formula; symmetry; lab value; method; remark; enthalpy of formation [eV/atom]
NbRuRhAl; P4mm; -; HSE06; doubtful: it includes the strain energy of another functional's geometry; -0.81
tetragonal barium metatitanate; -; formation enthalpy -1659.8 kJ/mol (298 K); MACE-MPA-0 (machine-learned potential); -; -3.23
BeCd3Se2Te2; Fmm2; -; PBEsol; -; -0.47
NaLi5O6; Cm; -; RPA@r2SCAN; -; -1.51
Zr2HfIn3; P4/mmm; -; PET-OMAD-S (machine-learned potential); -; -0.33
Zn2Mn2S3Te; Pm; -; HSE06; -; -0.80
BiTaO4; I41/a; -; WC; -; -2.29
Pb5STe4; C2/m; -; PBEsol; -; -0.40
CaPtTe; I41md; -; r2SCAN+SOC; -; -1.05
Hf2Zr2Al3; P6/mmm; -; PET-OMat-S (machine-learned potential); -; -0.39
ordered In0.2Al0.8P; Cm; -; SevenNet-l3i5 (machine-learned potential); -; -0.56
PtNi3S6; R3; -; r²SCAN; -; -0.38
C5Si3; Cm; -; WC; -; 0.11
SrBaAgBi; F-43m; -; HSE06; doubtful: it includes the strain energy of another functional's geometry; -0.73
HfZrSnS6; P312; -; HSE06+D3(BJ); -; -1.39
GaAl2PAs2; I-4m2; -; PBEsol; -; -0.43